Calculated properties

We ran r²SCAN on Zr<sub>2</sub>C (No. 166) and found that its formation energy is -0.7 eV per atom. When LiCr<sub>4</sub>GaC<sub>2</sub> (No. 51) is calculated with r²SCAN, the calculated band gap is 0.0 eV. We ran r²SCAN+rVV10 on WMoS8 (P1) and found that its average volume per atom is 23 Å^3/atom. When Ir<sub>3</sub>V<sub>2</sub>O<sub>10</sub> (No. 136) (double counting: fixed, bands: r2scan, kelvin: 600) is calculated with r²SCAN+DMFT at 600 K with a fixed double counting, paramagnetic, the DMFT gap in the paramagnetic phase is 0.0 eV, the largest long-time local moment (z component, paramagnetic DMFT) is 0.80 μ_B and the maximum instantaneous local moment along a single axis (DMFT) is 1.63 μ_B. When Tm<sub>4</sub>LuOsTe<sub>4</sub> (No. 2) is calculated with r²SCAN+rVV10 (remark: 4f moments left out), the net spin moment is 0.1 μ_B/atom. We ran r²SCAN+rVV10 on Ga<sub>3</sub>Bi<sub>5</sub> (No. 31) and found that its formation energy is 0.0 eV per atom. When NaFe4In5Mo6O32 (P1) is calculated with HSE06, the HSE06 I<sub>IR</sub> of the most intense line is 4121 km/mol per formula unit, the summed intensity of all IR-active modes per unit volume with the HSE06 hybrid functional is 61.45 km/mol per Å³, the fraction of the total IR intensity in the strongest line (HSE06) is 10 % and the ω<sub>max</sub>(Γ) in HSE06 without LO-TO splitting is 1026 1/cm. When the (101) CaSc<sub>2</sub>O<sub>4</sub> surface (No. 62) is calculated with r²SCAN, the surface energy is 1.5 J m⁻². We ran r²SCAN on Lu3InC (P63/mmc) and found that its rigidity modulus is 38.3 GPa and its Young's modulus of elasticity is 96 GPa. We ran r²SCAN+rVV10 on Mn<sub>2</sub>Sc<sub>2</sub>S<sub>5</sub> (No. 10) and found that its largest atomic magnetic moment is 4.31 μ_B, its saturation magnetisation μ_0M_s is 0.00 T and its E(lowest non-FM order) − E(FM) is -54 meV per magnetic atom. We ran r²SCAN+rVV10 on Pb2ZrO5 (P-1) and found that its net spin moment is 0.0 μ_B/atom. We ran r²SCAN+DMFT at 600 K with a fixed double counting on TiV3Pd8 (Pmmm) (double counting: fixed, bands: r2scan, kelvin: 600) and found that its relative DMFT spectral weight of the magnetic ions at the poorer gap edge (taken as 0 for no gap or a gap set by a wide band) is 0.00 %. When Ag<sub>3</sub>ZnO<sub>2</sub> (No. 194) is calculated with r²SCAN, the formation energy is -0.5 eV per atom. We ran r²SCAN on SrCoMnN<sub>2</sub> (No. 1) and found that its average volume per atom is 14 Å^3/atom. When SrAgTiNbO<sub>6</sub> (No. 146) is calculated with r²SCAN, the ρ<sub>calc</sub> is 5.89 g cm⁻³ and the crystal binding energy relative to isolated atoms is 6.04 eV per atom. We ran r²SCAN on V<sub>2</sub>S<sub>3</sub> (No. 15) and found that its formation energy is -1.2 eV per atom. We ran r²SCAN+rVV10 on In5BiSe (P21/m) and found that its average volume per atom is 28 Å^3/atom. We ran r²SCAN+U on the (010) TiV<sub>2</sub>O<sub>4</sub> surface (No. 40) and found that its surface energy is 1.1 J m⁻². We ran r²SCAN+U on Sr<sub>2</sub>LaCoO<sub>5</sub> (No. 51) and found that its average volume per atom is 14 Å^3/atom. We ran r²SCAN+rVV10 on YPd<sub>3</sub>Bi<sub>3</sub> (No. 8) and found that its formation energy is -0.6 eV per atom. When BaZnSbTe4 (C2/m) is calculated with r²SCAN, the calculated direct gap E<sub>g</sub>^dir is 1.07 eV. When SrTiO<sub>2</sub> (No. 139) is calculated with r²SCAN+U, the net spin moment is 0.0 μ_B/atom. We ran r²SCAN on ordered Ba<sub>0.4</sub>Ca<sub>0.6</sub>O (No. 12) and found that its ρ<sub>calc</sub> is 4.69 g cm⁻³, its energy above the convex hull of competing phases is 60 meV per atom and its crystal binding energy relative to isolated atoms is 5.43 eV per atom. We ran r²SCAN+rVV10 on Au<sub>2</sub>WSiTe<sub>5</sub> (No. 2) and found that its average volume per atom is 28 Å^3/atom.